Computed values

Calculations on the aqueous conversion of [Cu(C4H3O6)(H2O)3]⁻ (square pyramidal, doublet, ligand bound by 1 alcohol O and 1 carboxyl O, protonated at alcohol O) to [Cu(C4H4O6)(OH)(H2O)]⁻ (square pyramidal, doublet, ligand bound by 1 alcohol OH and 2 carboxyl O, protonated at alcohol O and coordinated alcohol O) (balanced by liquid water; ligand, in any protonation state: L-tartrate) with LC-ωPBE-D3(BJ)/SMD//B3LYP-D4 with no outer waters (remark: not checked against measurements) yield a change in standard Gibbs free energy at 25 °C of -5.8 kJ mol⁻¹.
Calculations on CNH₂(ads) → CNH(ads) + H(ads) on the Mo(111) surface with optB88-vdW//rev-vdW-DF2 (remark: the same calculation in rev-vdW-DF2 missed its lab check) yield a barrier height from the adsorbed reactant to the transition state of 0.93 eV.
With harmonic transition-state theory on rev-vdW-DF2, we obtain for the surface reaction BO(ads) → B(ads) + O(ads) on Co/Si-terminated CoSi(100) (remark: this method missed its lab check on barriers) a log10(k1/s⁻¹), forward step, T = 200 °C of -4.2, a log10(k1/s⁻¹), forward step, T = 300 °C of -1.3, a log10(k1/s⁻¹), forward step, T = 400 °C of 0.8 and a log10 of the site-normalized backward rate constant in s⁻¹ at unit coverages, 300 °C of 11.0.
With LC-ωPBE-D3(BJ)/SMD//B3LYP-D4, we obtain for the aqueous oxidation of the In-P bond of InCl2(H2O)-PH2 (a cluster model of InP) by H2O2 (3 further explicit waters, etchant at 1 mol/L, multistep oxidation) (remark: this method missed its lab check; includes the metal's uptake of water; the metal may hold too few waters) a ΔG(separated reactants → product complex) at 25 °C of -337.4 kJ mol⁻¹.
With r2SCAN-D4//ωB97X-D3(BJ), we obtain for the gas-phase addition MoOF4 + BH3 → MoH(BH2O)F4 (remark: not checked against measurements) a TS enthalpy at 298 K relative to separated reactants (singlet pathway, step 1 of 2) of -4.7 kJ mol⁻¹.
With rev-vdW-DF2, we obtain for the band of the antisymmetric C-H stretch of CH3 bonded to N (mixed with the symmetric C-H stretch of CH3 bonded to C; 7 modes per cell) at the reacting site after the step O-H* + Hf(NEtMe)4 → O-Hf(NEtMe)3* + HNEtMe on amorphous SiO2 with 4.1 OH per nm² (1.5 nm² cell) (remark: such values missed their lab check in r2SCAN+rVV10; one small patch, and a learned potential made the glass; the product may have lower forms) an intensity-weighted band centre (harmonic) of 2929 1/cm.
With DFT (r2SCAN), we obtain for an In atom (bonded to 5 O; 3.42 Å from the defect) at an O vacancy holding one H (charge -1; as H on metal; the missing O was bonded to 1 In, 1 Ga and 1 Zn; nearest metals In at 1.9 Å, Ga at 2.1 Å, Zn at 2.1 Å, Ga at 2.8 Å and Ga at 3.2 Å) in InGaZnO₄ with an amorphous structure (remark: such values missed their lab check, which had only other elements; a learned potential made the glass; it may ionize in a larger cell; metals trap two of the electrons, and in HSE06 such forms are almost never as stable as charge +1; the sign means little, as η is near 1) a ¹¹⁵In NQCC (C_Q) of 116 MHz and a quadrupolar asymmetry of 0.94.
With r2SCAN-D4//ωB97X-D3(BJ), we obtain for the RhCl(CO)₂·(CH₃)₃CNH₂ adduct preceding gas-phase protolysis to Rh((CH₃)₃CNH)(CO)₂ and HCl (singlet state) (remark: not checked against measurements) a ΔH_298 with respect to the isolated reactants of -172.1 kJ mol⁻¹.
Calculations on the point defect La_Al in alpha-Al₂O₃ (RTA at T = 300 K, 1×10²⁰ cm⁻³ neutral defects, La displaced from the lattice site after relaxation) with PBEsol (partly with r2SCAN force constants) + T-matrix and Boltzmann transport (remark: the same calculation in r2SCAN missed its lab check; may not be converged in the phonon mesh) yield a cut-off frequency below which phonon modes account for 50% of the lattice heat conduction of 5.0 THz and a phonon mean free path at 50% cumulative thermal conductivity of 31 nm.
Calculations on gaseous MnCp(C2Me2)(CO)2 (C2Me2: 2-butyne) with PBE0-D3(BJ) yield a min. d(Mn-C) (central atom–ligand) of 1.762 Å, a largest Mn-C separation between central Mn and a ligand C of 2.158 Å, an IAO charge on the central Mn of 0.65 e and a QTAIM atomic charge q(Mn) at the central atom of 0.95 e.
With DD-RSH-CAM, we obtain for the point defect Tiᵢ in C (#227) (remark: a lower state may be missing; this method missed its lab check) a highest stable charge q of 2 e and a lowest stable charge state q of -2 e.
Calculations on the point defect Na_Hf in m-HfO₂ (spin magnetic moments of 2 and 1 μB in charge states +1 and 0, respectively) with DFT (r2SCAN) (remark: the same atoms are lower as another defect; one charge would lose its carrier to a band; from an extrapolated curve; such values missed their lab check) yield a relaxation energy in charge state +1, from the equilibrium geometry of charge state 0 of 0.84 eV and a HR factor, q = +1, starting at the q = 0 geometry of 32.
Calculations on interstitial H in TaN (P-6m2) (under 1 bar of H2, if no compound forms) with PBEsol on rescaled r2SCAN geometries (remark: not checked against measurements) yield a log₁₀ ceq (dissolved H atoms per host atom, T = 100 °C) of -16.7, a log₁₀ ceq (dissolved H atoms per host atom, T = 400 °C) of -11.0 and a log₁₀ ceq (dissolved H atoms per host atom, T = 800 °C) of -8.4.
With DD-RSH-CAM, we obtain for the point defect Zn_Al in wurtzite AlN (remark: a lower state may be missing; this method missed its lab check on levels) a zero-phonon line for electron capture in charge state 0 of 4.89 eV, a Franck-Condon shift dFC for capture of an electron by a center of charge 0 of 0.87 eV, an avg. phonon energy (e⁻ capture at q = 0) of 70 meV, a lower bound on the Huang–Rhys factor S for electron capture in charge state 0 of 12.5, a classical NMP barrier (e⁻ capture, initial charge state 0) of 4.62 eV and a PL band maximum ħω_max for radiative capture of a CBM electron in charge state 0 of 4.02 eV.
With ωB97M-V/C-PCM//B3LYP-D4, we obtain for Ge–Si bond cleavage in GeH(OH)₂-SiH₃ (a cluster model of SiGe) by HF₂⁻ in aqueous solution (3 additional explicit water molecules, 1 M etchant, associative pathway, not the lowest path found) (remark: this method missed its lab check; ωB97M-V's barriers for Ge and SiGe are far above those from measured etch rates) a Gibbs free energy barrier at 25 °C (largest rise from the reactants or any preceding minimum) of 138.3 kJ mol⁻¹.
Calculations on the gas-phase dissociation SbCl2Br → SbCl2 + Br with CCSD(T)//ωB97X-D3(BJ) (remark: not checked against measurements) yield a bond cleavage energy at 0 K of 2.77 eV.